First-principles data

* D019 SnMg3: r²SCAN a-axis lattice constant 6.288 Å, unit cell dimension c 5.179 Å, theoretical density 3.589 g/cm³, mean nearest-neighbor separation 3.127 Å, minimum nearest-neighbour distance 3.121 Å
* rhombohedral SnZn2GeO6 (space group R3): GGA-PBE static dielectric constant ε0 17.4